Simulation summary

PBEsol on HSE06 geometries gives a Ni atom occupying a Si lattice site (NiSi) in Si$_{2}$N$_{2}$O (#36) (charge state 0, total spin 2, approximate point group C1) a net spin magnetization summed over all N sites of 1.63 electrons, a net spin magnetization summed over all Ni sites of 1.88 electrons, a net spin magnetization summed over all O sites of 0.38 electrons and a net spin magnetization summed over all Si sites of 0.12 electrons.

r2SCAN on HSE06 geometries gives a Rh interstitial defect (Rh$_{i}$) in beta-Si$_{3}$N$_{4}$ (charge state -2, total spin S = 1/2, approx. point group C3h) (remark: this charge is never the stable one) a net spin magnetization summed over all N sites of 0.50 electrons, a net spin magnetization summed over all Rh sites of 0.25 electrons and a net spin magnetization summed over all Si sites of 0.25 electrons.